First-principles data

compound  case  theory  remark  initial-state C 1s binding-energy shift from the perfect crystal (one atom 1.6 Å from the defect's centre) [eV]  initial-state C 1s binding-energy shift from the perfect crystal (mean over 2 atoms 2.4 Å from the defect's centre) [eV]  initial-state C 1s binding-energy shift from the perfect crystal (one atom 2.9 Å from the defect's centre, the lower in value of 2 sorts there) [eV]  initial-state C 1s binding-energy shift from the perfect crystal (mean over 2 atoms 2.9 Å from the defect's centre, the higher in value of 2 sorts there) [eV]  initial-state C 1s binding-energy shift from the perfect crystal (one atom 3.5 Å from the defect's centre) [eV]  initial-state C 1s binding-energy shift from the perfect crystal (one atom 3.6 Å from the defect's centre) [eV]
4H-silicon carbide  F(i)–O(i), 4H, q = -1, C site (4 × Si at 1.88–1.90 Å)  r²SCAN  such values missed their lab check  0.24  -0.80  -0.83  -0.48  -0.56  -0.34